Within r²SCAN+U, LiNiPO4 in Cmcm is found to have a splitting between the top valence band and the next same-spin band of 0.31 eV.
Within r²SCAN+U, Sr3AcFe2O8 in Amm2 is found to have a splitting between the top valence band and the next same-spin band of 0.00 eV.
Within r²SCAN+U+rVV10, ordered Rb₁.₅Na₀.₅MnCl₄ in #164 is found to have a splitting between the top valence band and the next same-spin band of 0.01 eV.
Within r²SCAN+U+rVV10, NH₄VBr₃ in #173 is found to have a splitting between the top valence band and the next same-spin band of 0.00 eV.